Calculated properties

OH-terminated amorphous InGaZnO4 (6.9 OH nm⁻²), reaction O-H* + Si2H6 → O-SiH3* + SiH4 (first ligand exchange), computational cell spanning 1.16 nm^2 by HSE06-D3(BJ)//r2SCAN+rVV10 (remark: one patch of a glass that a learned potential made) → E_LUMO − E_vac of the slab after reaction, with any gaseous byproduct removed -3.77 eV
the aqueous cleavage of the Ge-O bond of Ge(GeH3)(OH)2-OGeH3 (a cluster model of germanium's native oxide) by HF2⁻, 3 further explicit waters, etchant at 1 mol/L, associative path by LC-ωPBE-D3(BJ)/SMD//B3LYP-D4 (remark: this method missed its lab check) → Gibbs free energy of the reactant complex relative to the separated reactants at 25 °C 19.2 kJ/mol, free energy of the Ge–F bond-forming transition state TS1 relative to the isolated reactants at 25 °C 43.5 kJ/mol, ΔG(separated reactants → intermediate adduct) at 25 °C 36.5 kJ/mol, Gibbs free energy ΔG at 25 °C of the second transition state, in which the Ge–O bond breaks and H is transferred, referenced to infinitely separated reactants 49.9 kJ/mol, ΔG of the product complex vs. separated reactants (25 °C) 32.2 kJ/mol
surface reaction CHCCH(CH)O_ads → CHCHO_ads + CHC_ads over Ir(100) by RPBE//rev-vdW-DF2 (remark: not checked against measurements) → reaction energy for separately adsorbed reactants and products -0.77 eV
Ga–As oxidation by H2O2(aq) in GaAs modeled as the Ga(OH)2(H2O)-AsH2 cluster, 6 more waters included explicitly, 1 mol dm⁻³ etchant, oxidation proceeds stepwise by ωB97M-V/SMD//B3LYP-D4 (remark: this method missed its lab check; probably too high, as this functional overestimates saddles with a long O-O bond; the metal has fewer neighbors than in many solids, so may react far more easily than its film; the metal may hold too few waters; ωB97M-V's barriers on metals are below measured ones) → gas-phase electronic term ΔE‡_gas of the Gibbs energy of activation at 25 °C 97.9 kJ/mol, continuum solvation contribution to ΔG‡ at 25 °C 17.4 kJ/mol, ZPE contribution to ΔG‡ at 25 °C -3.8 kJ/mol, thermal enthalpy part of the Gibbs energy barrier at 25 °C -2.7 kJ/mol, contribution of the entropy of activation to ΔG‡ at 25 °C (−TΔS‡) 8.0 kJ/mol
MgO (Fm-3m), Co on Mg's site, charge 0, spin 3/2, about D2h symmetry by DFT-HSE06 → net spin magnetization summed over all Co sites 2.72 electrons, net spin magnetization summed over all Mg sites 0.01 electrons, net spin magnetization summed over all O sites 0.27 electrons
intermediate of the gas-phase ligand exchange PtH(CH3)(cod) + AlH3 → PtH2(cod) + AlH2(CH3), singlet, with both the old and the new bonds; cod: 1,5-cyclooctadiene by PW6B95-D3(BJ)//ωB97X-D3(BJ) (remark: not checked against measurements) → ΔH(298 K) relative to separated reactants -94.8 kJ/mol
gaseous iPrNH2, name: isopropylamine by G0W0@ωB97X-D3(BJ)//ωB97X-D3(BJ) → binding energy of occupied level 1, counted from the highest, with levels of like energy grouped 9.6 eV, binding energy of occupied level 2, counted from the highest, with levels of like energy grouped 12.2 eV, binding energy of occupied level 3, counted from the highest, with levels of like energy grouped 12.6 eV, binding energy of occupied level 4, counted from the highest, with levels of like energy grouped 13.0 eV, binding energy of occupied level 5, counted from the highest, with levels of like energy grouped 13.7 eV, binding energy of occupied level 6, counted from the highest, with levels of like energy grouped 15.3 eV
zirconium(IV) carbide (Fm-3m), potassium diffusing by the vacancy mechanism, substituting for Zr, as a complex with a vacant Zr site by DFT-r2SCAN (remark: not checked against measurements) → Eb(solute–vacancy), with Eb > 0 for attraction 4.14 eV
β-Si3N4(0001) with 6.0 NH2 and 6.0 NH per nm², band of the bend of CH bonded to two C and Ru (the 6th highest in wavenumber of 7 such; 2 modes per cell) at the reacting site after the step Ru(chd)(CO)3 → Ru(chd)(CO)2* + CO (chd = 1,3-cyclohexadiene), 1.5 nm² cell by r2SCAN+rVV10 (remark: the product may have lower forms) → weight of the assigned motion in the band 57 %
(10-10)-oriented GaN whose outermost Ga atoms each carry one NH2 and whose outermost N atoms each carry one H, Ga atom (in CH5GaN; bonded to N and C, and to 2 N of the surface) of the adsorbed product of the step N-GaMe2* + NH3 → N-GaMe(NH2)* + CH4 (earlier: GaMe3 binds at N-H and loses Me as CH4), surface coverage 1.01 nm⁻² by r2SCAN ΔSCF on r2SCAN+rVV10 geometries (remark: not checked against measurements; the product may have lower forms) → Ga 2p3/2 CLS (ref. Ga bound to 3 C in GaMe3 gas) -2.07 eV, initial-state Ga 2p3/2 binding energy shift vs. Ga bonded to 3 C in gas-phase GaMe3 -0.68 eV, Ga 2p3/2 final-state shift ΔEfs, referenced to Ga bonded to 3 C in the free TMGa molecule -1.39 eV
clean (110)-oriented RuAl surface, surface Al atom (bonded to 6 Ru and 3 Al, and to Ru of the adsorbate; 0.1 Å below the adsorbate-free surface's top heavy atom; one of 2 alike) beside intact adsorbed (2,4-dimethylpentadienyl)(ethylcyclopentadienyl)ruthenium, surface coverage 1.00 nm⁻² by RPBE ΔSCF on r2SCAN+rVV10 geometries (remark: its lab check passed, but had no case like this; partly dissociated, with a bond stretched by over 18%; its calibration, in a metal, may not carry over) → BE(Al 2p3/2) relative to the Fermi edge with single-line experimental calibration 71.83 eV
monoclinic zirconium(IV) oxide (P21/c), Be_Zr center, total magnetic moment 1 μB for q = -1 and 0 μB for q = -2 by DD-r2SCAN (remark: it has rearranged away from the named sites; one charge is never the lowest (negative U); the host also self-traps holes; from an extrapolated curve; such barriers missed their lab check, and real ones can be far lower) → classical thermal barrier for hole capture from the 1D configuration-coordinate model, starting charge state -2 0.00 eV, ΔEb for h⁺ capture (Marcus), initial charge state -2 0.00 eV
amorphous mixed oxide of indium, gallium and zinc in the atomic proportions 3:2:1, Zn atom (bonded to 4 O; 3.82 Å from the defect) at an O vacancy (charge 0; the missing O was bonded to 1 In, 1 Ga and 1 Zn; nearest metals Zn at 1.5 Å, Ga at 1.7 Å, In at 2.5 Å, In at 3.1 Å and Ga at 3.4 Å) by DFT-r2SCAN (remark: such values missed their lab check; a learned potential made the glass) → zinc-67 quadrupolar coupling C_Q -22.9 MHz, quadrupolar asymmetry parameter ηQ 0.51
2H-aluminium nitride, Ti_Al–Hf_Al pair, charge -1, spin 3/2, about C1 symmetry, nucleus: Ti with 4 N at 2.07 to 2.18 Å, part of the defect and with the most spin by DFT-HSE06 (remark: transition-metal guests' couplings missed their lab check; the ground state is unsure; the orbital term is left out, and may be large) → A_dip(⁴⁷Ti) (A∥ = A_iso + 2A_dip) -3.76 MHz
zinc-blende ZnS(110) with a monolayer of H2S (one per top-layer Zn) that is one-third dissociated to SH and H, F atom (in F5W; bonded to W; F-W 1.86 Å; one of 4 alike) of the adsorbed product of the step S-H* + WF6 → S-WF5* + HF, surface coverage 0.82 nm⁻² by HSE06 ΔSCF on r2SCAN+rVV10 geometries (remark: not checked against measurements; the surface is metastable, as it has a lower form; the product may have lower forms; less sure, as electrons probably drifted into a level that the hole pulls down) → F 1s XPS chemical shift referenced to the F atom bonded to W in the free WF6 molecule -3.41 eV
diamond-cubic Ge (Fd-3m), Ag on Ge's site, at the measured lattice, charge -2, spin 1/2, about Cs symmetry, nucleus: Ge with 3 Ge at 2.41 to 2.45 Å and 1 Ag at 2.43 Å, 3.95 Å from the atom with the most spin, mean of 2 alike by PBEsol on HSE06 geometries (remark: probably depends on the cell's size; sensitive to the k-mesh) → local spin population from Voronoi analysis 0.044 electrons